Y4In5Se3 [C2/m]; mBEEF (remark: doubtful: it includes the strain energy of another functional's geometry); enthalpy of formation: -0.98 eV atom⁻¹
Ag4Cu2AsPSe8 [C2]; r²SCAN; enthalpy of formation: -0.15 eV atom⁻¹
La2SiO5 [P21/c]; HSE; enthalpy of formation: -3.47 eV atom⁻¹
Y2Sc4Sn3O2 [I4/mmm]; vdW-DF2 (remark: doubtful: it includes the strain energy of another functional's geometry); enthalpy of formation: -1.57 eV atom⁻¹
Ta2Co3Ni3Al4 [I4/mmm]; LAK (remark: doubtful: it includes the strain energy of another functional's geometry); enthalpy of formation: -0.33 eV atom⁻¹
Fe3C-type Pt3Si; BEEF-vdW (remark: doubtful: it includes the strain energy of another functional's geometry); enthalpy of formation: -0.48 eV atom⁻¹ [lab value: Pt3Si (phase not stated): formation enthalpy = -210.9 kJ/mol, or -0.5464 eV/atom]
BaGa2Si2 [Cmcm]; MACE-MPA-0 (machine-learned potential); enthalpy of formation: -0.31 eV atom⁻¹
Co2Cu5 [Immm]; MS0 (remark: doubtful: it includes the strain energy of another functional's geometry); enthalpy of formation: 0.00 eV atom⁻¹